InGaZnO4 in the amorphous state, O atom (neighbours Ga at 1.84 Å (which has 5 O), Zn at 1.97 Å (4 O), In at 2.10 Å (4 O)), defect-free, quenched sample 6, 1 eV broadening, energy scale calibrated to ZnO's measured peak
functional: r²SCAN with half a core hole
remark: such values missed their lab check; a learned potential made the glass
leading-edge position of the O K-edge XAS at σ_abs = 0.25 Mb: 530.93 eV
O K-edge XAS centroid (528–548 eV): 539.06 eV
position of the 1st of 4 absorption peaks at the O K edge: 534.4 eV
O K-edge absorption peak energy (2nd of 4 peaks): 538.7 eV
O K-edge XANES peak position (peak 3 of 4): 541.1 eV
location of the 4th of 4 maxima in the O K-edge absorption cross-section: 545.4 eV